DFT (PBEsol) predicts that Zn-doped polar orthorhombic HfO2 (Pca2₁) with Zn on 9.38% of cation sites and charge-compensating vacancies on 4.69% of O sites (zero stress, single Hf29Zn3O61 SQS, single domain, axis 1 ∥ long axis, axis 3 ∥ P (fluorite reference)) (remark: not checked against measurements) has a piezoelectric charge constant d33 of -2.0 pm/V, a piezoelectric charge constant d31 of 1.1 pm/V, a piezoelectric charge constant d32 of -2.2 pm/V, a piezoelectric charge constant d15 of 2.8 pm/V, a piezoelectric charge constant d24 of 13.3 pm/V and a d33,f with in-plane substrate clamping, along c of -2.44 pm/V.
r2SCAN+rVV10 predicts that Lu-doped wurtzite GaN with Lu on 16.7% of cation sites (no applied stress, one SQS realization with cell contents Ga40Lu8N48, uniformly poled (one domain)) (remark: this method missed its lab check) has a piezoelectric charge constant d33 of 6.5 pm/V, a piezoelectric charge constant d31 of -2.9 pm/V, a piezoelectric charge constant d15 of -3.7 pm/V and a d33,f with in-plane substrate clamping, along c of 4.26 pm/V.